First-principles data

Crystal; Space group; System; Theory; Remark; Result
O_i in a-In-Ga-Zn-O (In:Ga:Zn = 2:1:1); -; where, in charge state 0, a peroxide bond joins an O with 2.25 and 2.34 Å bonds to In and an O with 2.23, 2.29 and 2.30 Å bonds to In; HSE06 (relaxed in HSE06); "a learned potential made the glass; not checked against measurements, and a related check on crystals missed; one site in one model; includes a lasting rearrangement of the glass"; effective Hubbard correlation energy U of the defect -0.90 eV
α-AlF3(01-12) at its sixfold site; -; reaction Al(acac)2* + F* + Sn(acac)2(g) → Al(acac)3* + SnF(acac)(g) at a top Al atom (originally bonded to 6 F), 1.92 nm² cell; HSE06-D3(BJ)//r2SCAN+rVV10; "not checked against measurements; a state may be metastable; crowded by its periodic images"; energy change on ligand uptake 0.45 eV
gas-phase oxidative addition Rh(C2H4)(acac) + CH4 → RhH(C2H4)(acac)(CH3); -; acac: acetylacetonate; transition-state theory with Eckart tunneling on PW6B95-D3(BJ)//ωB97X-D3(BJ); "the same calculation in ωB97M-V missed its lab check on rates; overstated, as the saddle lies below the reactants; may be far slower at low pressure"; "log₁₀ of the rate coefficient in cm³ molecule⁻¹ s⁻¹ at 100 °C in the high-pressure limit -14.1; log₁₀ of the rate coefficient in cm³ molecule⁻¹ s⁻¹ at 200 °C in the high-pressure limit -13.9; log₁₀ of the rate coefficient in cm³ molecule⁻¹ s⁻¹ at 300 °C in the high-pressure limit -13.7; log₁₀ of the rate coefficient in cm³ molecule⁻¹ s⁻¹ at 400 °C in the high-pressure limit -13.6"
amorphous In-Ga oxide (In:Ga = 2:1); -; "Ga atom (bonded to 4 O; to 5 O without the defect; 3.01 Å from the defect) at an O vacancy holding two H (charge +2; as one H on metal and a hydroxyl; the missing O was bonded to 2 In and 2 Ga; nearest metals Ga at 1.9 Å, In at 2.2 Å, In at 2.3 Å, Ga at 3.3 Å and Ga at 3.5 Å)"; DFT (r2SCAN); "such values missed their lab check; a learned potential made the glass"; "quadrupole interaction constant C_Q of the ⁷¹Ga nucleus -14.7 MHz; ηQ 0.32"
ZrO2 on SiO2/Si(001); -; "O atom (bonded to 2 Si at 1.59 to 1.67 Å with an angle of 139°; 3.5 Å from the defect's centre; 0.8 Å into the amorphous SiO2 from the Si/SiO2 interface at the channel's lower face) at a Si dangling bond (backed by three Si) (charge -1; 0.4 Å into the Si from the Si/SiO2 interface at the channel's lower face) in a stack"; PBEsol ΔSCF on HSE06 geometries; "atoms' shifts narrowly missed their lab check; one small model of the interface"; "O 1s BE shift vs. the same atom without the defect -0.39 eV; initial-state O 1s binding energy shift relative to the same atom in the defect-free structure -0.37 eV; final-state contribution to the O 1s core-level shift relative to the same atom without the defect -0.02 eV"
diamond cubic Si; Fd-3m; S on Si's site next to Se on Si's site, charge +1, spin 1/2, about C3v symmetry, nucleus: Si with 1 S at 2.29 Å and 3 Si at 2.33 to 2.36 Å, with the most spin, mean of 3 alike; DD-PBE0 on HSE06 geometries; "probably depends on the cell's size; sensitive to the k-mesh"; spin density integrated over the atom's Voronoi cell 0.055 electrons
H2O(ad) → OH(ad) + H(ad) on EtCp/Ru(10-15) (EtCp precoverage 1.8 × 10¹⁴ cm⁻²); -; periodic surface cell of 1.69 square nanometres; optB88-vdW//rev-vdW-DF2; the same calculation in rev-vdW-DF2 missed its lab check on clean surfaces' barriers; "barrier height from the adsorbed reactant to the transition state 0.61 eV; reverse activation barrier from the separately adsorbed products 1.45 eV"
one Ne atom on free-standing graphene with a divacancy whose 4 rim atoms each carry one H; -; -; r2SCAN+rVV10; r2SCAN+rVV10 missed its lab check on the few such cases measured; "energy at the translocation transition state relative to the isolated gas species and membrane 3.25 eV; energy of the physisorbed state relative to the separated adsorbate and surface -0.072 eV; activation barrier Ea for the physisorbed species to penetrate the sheet 3.32 eV"
C (carbon); Fd-3m; Be_{C} center, defect conc. 1E20/cm3, q = +1, 3 unpaired e⁻, excl. free-carrier scattering; PBEsol (partly with r2SCAN force constants) + T-matrix and Boltzmann transport; "the same calculation in r2SCAN missed its lab check on dopants that give free carriers; leaves out scattering by the defect's spin or reorientation; from a small supercell, whose images affect the defect strongly"; "kL (T = 200 K) 1810 W m⁻¹ K⁻¹; kL (T = 400 K) 653 W m⁻¹ K⁻¹; kL (T = 600 K) 491 W m⁻¹ K⁻¹"
the gas-phase protolysis Mo((CH3)3CN)2(N(CH3)2)2 + H2O2 → Mo((CH3)3CN)2(N(CH3)2)(OOH) + HN(CH3)2; -; -; PBE0-D3(BJ)//ωB97X-D3(BJ); the same calculation in ωB97M-V missed its lab check on activation energies; activation enthalpy ΔH‡ at 298 K for the singlet pathway from isolated reactants -13.4 kJ/mol
the reaction Al(acac)(CH3)2* → Al(CH3)2* + acac* on Ni(111); -; acac: acetylacetonate; harmonic transition-state theory on r2SCAN+rVV10//rev-vdW-DF2; "the same calculation in rev-vdW-DF2 missed its lab check on barriers; a pose with a barely broken bond is lower; DFT didn't follow the whole path"; "log10 kf(200 °C) in s⁻¹ 5.4; log10 kf(300 °C) in s⁻¹ 6.8; log10 kf(400 °C) in s⁻¹ 7.8"
monolayer of MoS2, then modified (S replaced by 2 O: 5.7 per nm²); -; recoil ejection of SO3 from the surface, kick along the outward normal to the group SO3 as a whole with ligands that it shared with its neighbours, which has 1 S-O and 1 O-Mo bonds to the surface and whose S lies 0.71 Å below the highest atom, 1.40 nm² cell at 0 K; RPBE on r2SCAN geometries; not checked against measurements; unrelaxed binding energy of SO3 (cost of removal as a neutral unit, all atoms fixed) 1.91 eV
(0001)-oriented β-Si3N4 with surface concentrations of 6.0 × 10¹⁴ NH2/cm² and 6.0 × 10¹⁴ NH/cm²; -; "C atom (in a molecule with no bond to the surface; bonded to O and 3 C; C-O 1.42 Å, C-C 1.53 Å) of intact adsorbed Hf(OtBu)4, at a coverage of 0.67/nm²"; PBEsol ΔSCF on r2SCAN+rVV10 geometries; its lab check passed, but had no case like this; C 1s BE (vs. E_vac of the adsorbate-free surface, one-point calibration to experiment) 291.74 eV
GaN(10-10) surface with one OH on every surface Ga atom and one H on every surface N atom; -; etch step *Ga + *OH + HF(g) + NH3(g) → *Ga-F + H2O(g) + NH3(g) (HF turning OH into H2O, with NH3 as the proton's relay), lateral cell size: 0.99 nm²; HSE06-D3(BJ)//r2SCAN+rVV10; "not checked against measurements; a higher saddle may lie on the way; the saddle covers only a later part of the step"; "forward barrier from the starting geometry of the path 0.40 eV; transition state energy ETS referenced to the free reactants -1.03 eV; overall reaction barrier, taken as the greatest climb from any state to a later one on the energy profile including desorption 1.23 eV"
OH-covered monoclinic HfO2(-111) (2.3 terminal OH nm⁻², 2.3 bridging OH nm⁻²); -; "gain peak (mostly the O-H stretch of hydrogen-bonded OH bonded to two Hf; the higher in wavenumber of 2 such) in the infrared difference spectrum (after less before, reacting groups only, field normal to the surface, 20 cm-1 line width) of the step O-H* + MoOCl4 → O-MoOCl3* + HCl, slab model with a cell area of 1.3 nm²"; r2SCAN+rVV10; "not checked against measurements; other bonds also changed, which the equation doesn't show; the product may have lower forms"; IR intensity gain per cell, expressed as a single line of equal peak height 15 km/mol
one HF molecule on free-standing monolayer h-BN with a triangular 16-atom hole (ten B and six N) whose 12 rim atoms are replaced by O; -; the relaxed defect's two sides differ, and one is called the upper; r2SCAN+rVV10; r2SCAN+rVV10 missed its lab check on the few such cases measured; "E_ads in the upper-side physisorption well (negative = bound) -0.420 eV; adsorption energy (in its physisorption well on the way out below, negative if bound) -0.330 eV; penetration barrier from the upper-side physisorption minimum 0.136 eV"
hexagonal lanthanum oxide; P-3m1; Sc_{La} center, charge +1, spin 1/2, about Cs symmetry, nucleus: La with 7 O at 2.33 to 2.77 Å, 2.77 Å from the atom with the most spin, mean of 2 alike; DD-PBE0 on HSE06 geometries; -; spin density integrated over the atom's Voronoi cell -0.005 electrons
Hf-O bond of Hf(OH)3-OAl(OH)2(H2O) (model cluster of doped or mixed HfO2) cleaved in water by H3PO4; -; 3 additional explicit waters, etchant concentration 1 mol/L, via initial coordination of the entering group to the metal; ωB97M-V/C-PCM//B3LYP-D4; "this method missed its lab check; includes the metal's uptake of water; the metal may hold too few waters; forms with a further bridge, which can be much lower, were left out"; "ΔG of the reactant complex vs. separated reactants (25 °C) -112.2 kJ/mol; ΔG of TS1 for Hf-O bond formation at 25 °C with respect to the separate reactants -86.0 kJ/mol; relative Gibbs energy ΔG of the intermediate (bond uncleaved, incoming non-water group bound to the metal, 25 °C, separated reactants as zero) -157.5 kJ/mol; Gibbs energy of the Hf–O cleavage transition state (TS2) at 25 °C measured from the reactants at infinite separation -111.0 kJ/mol; ΔG(separated reactants → product complex) at 25 °C -149.2 kJ/mol"
4H-SiC; P63mc; Cd on Si's site, 4H polytype, hexagonal (h) Si site, charge +1, 3 unpaired electrons, no free-carrier scattering, averaged over directions; r2SCAN + T-matrix and Boltzmann transport; "this method missed its lab check on dopants that give free carriers; the defect's scattering is probably a little low; leaves out scattering by the defect's spin or reorientation"; "lattice thermal conductivity at 300 K for a defect concentration of 1 × 10¹⁷ cm⁻³ 423 W m⁻¹ K⁻¹; κ_lat(300 K) at a defect concentration of 1×10¹⁸ cm⁻³ 395 W m⁻¹ K⁻¹; phonon contribution to the thermal conductivity at 300 K with 1 × 10¹⁹ defects per cm³ 311 W m⁻¹ K⁻¹; κ_latt(300 K) at a defect concentration of 1×10²⁰ cm⁻³ 156 W m⁻¹ K⁻¹"
SiBr4* → SiBr3* + Br* on the Mo/Si-terminated (110) surface of tetragonal MoSi2; -; -; harmonic transition-state theory on rev-vdW-DF2; "this method missed its lab check on barriers; the barrier may be too low, as DFT didn't follow the whole path"; "log10 kf(200 °C) in s⁻¹ 8.8; log10 kf(300 °C) in s⁻¹ 9.4; log10 kf(400 °C) in s⁻¹ 9.8; log₁₀(k_−1/s⁻¹), reverse step, per site with θ = 1 for each reacting adsorbate, T = 300 °C 3.9; common logarithm of the reaction probability per molecule striking the surface from the gas at 300 °C 0.0"
the reaction SiH2I2* → SiH2I* + I* on Si-terminated C54-TiSi2(111) precovered with 10.3 CH3 per nm²; -; 1.36 nm² cell; rev-vdW-DF2; "this method missed its lab check on clean surfaces' barriers; the layer has a lower arrangement that the search missed; the surface itself rearranges; counts from the reactant's rearranged layer; may include a further rebuilding of the surface; the barrier may be too low, as DFT didn't follow the whole path"; saddle-point energy with respect to the gaseous reactant 1.31 eV
substitutional platinum on an tantalum site in a-TaC; -; sample mean, one value per site; PBEsol on r2SCAN geometries; "not checked against measurements; a learned potential made the glass; other atoms move most in some hops; some hops don't start from their lowest state; sites were chosen for an easy hop of the host's atom"; vacancy exchange barrier with a neighboring Ta vacancy 0.49 eV
a-InGaZnO (In:Ga:Zn = 3:1:1); -; "Zn atom (neighbours O at 1.96, 2.00, 2.18 and 2.29 Å; H at 1.57 Å; nearest metal Ga at 2.94 Å; 1.57 Å from the defect) at interstitial H (charge -1; as H on metal; nearest metals Zn at 1.6 Å, In at 2.0 Å, In at 2.7 Å, Ga at 3.1 Å and In at 3.4 Å)"; HSE06 on r2SCAN geometries; "such values missed their lab check; a learned potential made the glass; usually not the lowest form at this charge; the sign means little, as η is near 1"; "⁶⁷Zn quadrupole coupling constant (C_Q) -22.1 MHz; ηQ 0.92"
bare Pd(111); -; "O atom (in C5O5W; bonded to C; O-C 1.14 Å) of reacted W(CO)6 (split into C5O5W (on Pd) and CO (on Pd)), coverage 0.95 per nm²"; RPBE ΔSCF on r2SCAN+rVV10 geometries; "its lab check passed, but had no case like this; other products may be lower; a charge-transfer final state, so the main line may lie higher"; O 1s core-level binding energy relative to EF (calibrated against one experimental peak) 532.37 eV